{"formula": "AgCdGaTe₃", "sg": "Cm, #8", "xc": "QSGW", "smallest direct gap from quasiparticle self-consistent GW [eV]": 1.14}
{"formula": "alpha-pentatantalum trisilicide (411) surface", "sg": "I4/mcm, #140", "xc": "DFT (r2SCAN)", "E_vac − EF [eV]": 4.13}